Sr2ZnGe2O7 melilite / HSE06 with spin-orbit coupling / difference between the direct and fundamental band gaps (HSE06+SOC): 0.00 eV / spin–orbit lowering of the HSE06 gap E_g: 0.01 eV
Ag2CdSiSeS3 (space group Pc, monoclinic) / HSE06 with spin-orbit coupling / difference between the direct and fundamental band gaps (HSE06+SOC): 0.00 eV / spin–orbit lowering of the HSE06 gap E_g: 0.02 eV
Hg3BeSe4 (space group I-42m, tetragonal) / HSE06 with spin-orbit coupling / difference between the direct and fundamental band gaps (HSE06+SOC): 0.00 eV / spin–orbit lowering of the HSE06 gap E_g: 0.12 eV
ZnAlSbTe (space group R3m, rhombohedral) / HSE06 with spin-orbit coupling / difference between the direct and fundamental band gaps (HSE06+SOC): 0.00 eV / spin–orbit lowering of the HSE06 gap E_g: 0.24 eV
K2ZnGe2O6 (space group C2221) / HSE06 with spin-orbit coupling / difference between the direct and fundamental band gaps (HSE06+SOC): 0.00 eV / spin–orbit lowering of the HSE06 gap E_g: 0.00 eV
HgCd3Te4 (space group P-43m) / HSE06 with spin-orbit coupling / difference between the direct and fundamental band gaps (HSE06+SOC): 0.00 eV / spin–orbit lowering of the HSE06 gap E_g: 0.30 eV
Ca2AgGaTe4 (space group I-42m, tetragonal) / HSE06 with spin-orbit coupling / difference between the direct and fundamental band gaps (HSE06+SOC): 0.07 eV / spin–orbit lowering of the HSE06 gap E_g: 0.22 eV
CuMg2AlTe4 (space group I-42m, tetragonal) / HSE06 with spin-orbit coupling / difference between the direct and fundamental band gaps (HSE06+SOC): 0.00 eV / spin–orbit lowering of the HSE06 gap E_g: 0.22 eV
Cd3BeS4 (space group Pmn2_1, orthorhombic) / HSE06 with spin-orbit coupling / difference between the direct and fundamental band gaps (HSE06+SOC): 0.00 eV / spin–orbit lowering of the HSE06 gap E_g: 0.01 eV
Sn2TeS (space group P2_1/m, monoclinic) / HSE06 with spin-orbit coupling / difference between the direct and fundamental band gaps (HSE06+SOC): 0.05 eV / spin–orbit lowering of the HSE06 gap E_g: 0.05 eV
defect chalcopyrite CdIn2Se4 (space group I-4) / HSE06 with spin-orbit coupling / difference between the direct and fundamental band gaps (HSE06+SOC): 0.00 eV / spin–orbit lowering of the HSE06 gap E_g: 0.15 eV
BaMgTe2 (space group Pnma, orthorhombic) / HSE06 with spin-orbit coupling / difference between the direct and fundamental band gaps (HSE06+SOC): 0.00 eV / spin–orbit lowering of the HSE06 gap E_g: 0.14 eV